Computed values

* pristine copper (110) surface, recoil ejection of Cu from the surface, topmost Cu, 7-fold coordinated to Cu atoms of the surface, recoiling along the outward normal with an initial 4.723 eV, lateral cell area 0.72 nm², 0 K, single MD trajectory: r²SCAN molecular dynamics outward normal displacement of Cu at t = 14.92 fs 0.55 Å, outward normal displacement of Cu at t = 30.73 fs 1.09 Å, outward normal displacement of Cu at t = 45.58 fs 1.53 Å, outward normal displacement of Cu at t = 66.41 fs 2.06 Å, outward normal displacement of Cu at t = 87.26 fs 2.51 Å, outward normal displacement of Cu at t = 118.49 fs 3.03 Å